InBa5Te6 [C2/m]
functional: r2SCAN+rVV10
cell volume per atom: 41.3 Å3/atom

FeNb2Si2 [Immm]
functional: DFT (r2SCAN)
total magnetic moment per atom: 0.37 Bohr magnetons per atom

C12H13B2N [P-1]
functional: r2SCAN+rVV10
theoretical Eg^dir: 2.80 eV

AlIn3Pd12 [P4/mmm]
functional: DFT (r2SCAN)
reflectivity at 450 nm: 59 %
reflectivity at 550 nm: 68 %
reflectivity at 633 nm: 67 %
reflectivity at 650 nm: 66 %

Ba3SrNb2O9 [P63/mmc]
functional: DFT (r2SCAN)
theoretical volume deformation potential of the minimum direct band gap: 0.20 eV
bulk modulus: 88.7 GPa

ZnNi2Sr2 [C2/c]
functional: DFT (r2SCAN)
real part ε1 of the complex permittivity for 633 nm light: -5.4
imaginary part of the dielectric function at 633 nm: 13

La3Mg2Au3Al [Amm2]
functional: DFT (r2SCAN)
plasma frequency ωp: 3.17 eV
Fermi-surface rms average of vF: 3.72 ×10⁵ m/s
interconnect figure of merit ρλ: 19.4 ×10⁻¹⁶ Ω m²
minimum plasma frequency: 2.38 eV
maximum Drude plasma frequency: 4.20 eV
best-axis ρλ: 11.8 ×10⁻¹⁶ Ω m²

C7H12AgNO3S [C2]
functional: r2SCAN+rVV10
theoretical bandgap: 3.54 eV

ZrInCuSe3 [P21/m]
functional: r2SCAN+SOC
SOC-induced valence-band spin splitting: 0.00 meV
spin-splitting coefficient αVB: 0.00 eV Å
conduction band spin-splitting energy: 0.00 meV
conduction-band spin-splitting coefficient α: 0.00 eV Å

NbSe2I2 [C2/m]
functional: r2SCAN+rVV10 shifted to the HSE06 gap
theoretical absorption onset relative to the band gap: 0.14 eV
threshold energy for direct absorption of 10 per micrometer: 2.79 eV
α at 589 nm (direct transitions only): 1.9 per μm
maximum theoretical PV efficiency for a 0.5-micrometer-thick absorber (direct absorption only): 21.0 %

AlCuNi2 [Cmmm]
functional: DFT (r2SCAN)
worst-axis ρ0λ: 15.3 ×10⁻¹⁶ Ω m²

In3La2Ca [P-3m1]
functional: DFT (r2SCAN)
reflectivity at 450 nm: 62 %
reflectivity at 550 nm: 65 %
reflectivity at 633 nm: 61 %
reflectivity at 650 nm: 60 %